r2SCAN+rVV10 gives triclinic C₁₈H₂₄Cl₂N₄O₂ [P-1, no. 2] a mean Bader atomic volume of carbon of 9.3 Å3, a mean Bader atomic volume of hydrogen of 5.0 Å3, a mean Bader atomic volume of oxygen of 17.7 Å3, a mean Bader atomic volume of nitrogen of 13.2 Å3 and a mean Bader atomic volume of chlorine of 34.9 Å3.
r2SCAN meta-GGA predicts that orthorhombic Ca₂AgAu₂Zn [Ibam, no. 72] has a mean Bader atomic volume of calcium of 14.6 Å3, a mean Bader atomic volume of silver of 20.9 Å3, a mean Bader atomic volume of gold of 33.8 Å3 and a mean Bader atomic volume of zinc of 15.9 Å3.
r2SCAN+rVV10 gives monoclinic Tl₃AgPu₂Se₆ [C2/m, no. 12] a mean Bader atomic volume of thallium of 30.1 Å3, a mean Bader atomic volume of silver of 20.4 Å3, a mean Bader atomic volume of plutonium of 20.3 Å3 and a mean Bader atomic volume of selenium of 31.0 Å3.
r2SCAN meta-GGA predicts that tetragonal Ce₄PaO₁₀ [I4/mmm, no. 139] has a mean Bader atomic volume of cerium of 15.3 Å3, a mean Bader atomic volume of protactinium of 15.2 Å3 and a mean Bader atomic volume of oxygen of 12.6 Å3.
r2SCAN meta-GGA predicts that orthorhombic ZnInON [Pmc2₁, no. 26] has a mean Bader atomic volume of zinc of 11.2 Å3, a mean Bader atomic volume of indium of 14.9 Å3, a mean Bader atomic volume of oxygen of 13.6 Å3 and a mean Bader atomic volume of nitrogen of 15.0 Å3.
r2SCAN+rVV10 predicts that PbHgBr2 [R-3m] has a mean Bader atomic volume of lead of 25.1 Å3, a mean Bader atomic volume of mercury of 46.1 Å3 and a mean Bader atomic volume of bromine of 37.5 Å3.
r2SCAN+rVV10 gives orthorhombic La₄AsP₂S [Imma, no. 74] a mean Bader atomic volume of lanthanum of 22.6 Å3, a mean Bader atomic volume of arsenic of 34.5 Å3, a mean Bader atomic volume of phosphorus of 32.5 Å3 and a mean Bader atomic volume of sulfur of 30.3 Å3.
r2SCAN+rVV10 gives trigonal TlBiCdBr₆ [P-31c, no. 163] a mean Bader atomic volume of thallium of 32.8 Å3, a mean Bader atomic volume of bismuth of 22.1 Å3, a mean Bader atomic volume of cadmium of 17.1 Å3 and a mean Bader atomic volume of bromine of 39.7 Å3.
r2SCAN meta-GGA gives ScVZn4 [F-43m] a mean Bader atomic volume of scandium of 11.6 Å3, a mean Bader atomic volume of vanadium of 15.1 Å3 and a mean Bader atomic volume of zinc of 16.3 Å3.
r2SCAN meta-GGA gives cubic La₄PtAl₁₂ [Im-3m, no. 229] a mean Bader atomic volume of lanthanum of 22.4 Å3, a mean Bader atomic volume of platinum of 36.3 Å3 and a mean Bader atomic volume of aluminum of 19.0 Å3.
r2SCAN meta-GGA predicts that Ca(HF2)2 [Fddd] has a mean Bader atomic volume of calcium of 11.3 Å3, a mean Bader atomic volume of hydrogen of 0.8 Å3 and a mean Bader atomic volume of fluorine of 15.2 Å3.
r2SCAN meta-GGA gives tetragonal ScMgZr₂N [P4/mmm, no. 123] a mean Bader atomic volume of scandium of 13.4 Å3, a mean Bader atomic volume of magnesium of 7.4 Å3, a mean Bader atomic volume of zirconium of 28.3 Å3 and a mean Bader atomic volume of nitrogen of 14.1 Å3.